First-principles data

Si4O5N2/Si(001) interface, Si atom (bonded to 2 O at 1.64 to 1.67 Å, 1 N at 1.73 Å and 1 Si at 2.42 Å; 1.5 Å from the defect's centre; 1.5 Å into the amorphous Si4O5N2 from the interface) at an N vacancy (charge 0; spin moment 1 μB; 0.4 Å into the amorphous Si4O5N2 from the interface) in a stack
functional: PBEsol ΔSCF on HSE06 geometries
remark: atoms' shifts narrowly missed their lab check; one small model of the interface; the frozen core made Si's shifts 12% too large in test molecules
contribution of initial-state effects to the silicon 2p XPS shift compared with the same atom without the defect: 0.15 eV
final-state term of ΔEB(Si 2p) relative to the same atom in the defect-free model: -0.61 eV